compound	case	method	remark	result
clean W(110)	reaction Hf(NO3)4 → HfN4O12* (with its ring open) at a full inhibitor layer of (dimethylamino)trimethylsilane (bound by SiMe3(NMe2) → SiC5H14N* + ½ H2; 2.0 per nm²), 1.48 nm² supercell, gas pressure 10 Pa	transition-state theory on rev-vdW-DF2//r²SCAN+rVV10	not checked against measurements; an upper limit; the inhibitors move aside, over an unknown barrier; with estimated vibrations	base-10 logarithm of the reactive sticking coefficient, 250 °C 0.0
Si–Ti pair (neutral atoms, isolated)	lowest electronic state found, unrestricted calculation	scalar-relativistic r²SCAN	-	⟨S^2⟩ at 1.6 Å separation 2.01; ⟨S^2⟩ at 1.8 Å separation 2.02; ⟨S^2⟩ at 2 Å separation 2.15
gallium nitride	Cr atom occupying a Ga lattice site (Cr_{Ga}), charge 0, spin 3/2, about C1 symmetry, nucleus: Ga with 4 N at 1.94 to 1.96 Å, 3.21 Å from the atom with the most spin	PBEsol on HSE06 geometries	-	C_Q(⁶⁹Ga) -3.99 MHz; atomic spin population (Voronoi partitioning) 0.010 electrons
silicon	monovacancy neighboring a F interstitial defect (Va_{Si}–Fᵢ), charge state -1, S = 1, approximately C_3v symmetry	DD-PBE0 on HSE06 geometries	-	sum of F atomic spin populations 0.06 electrons; sum of Si atomic spin populations 1.94 electrons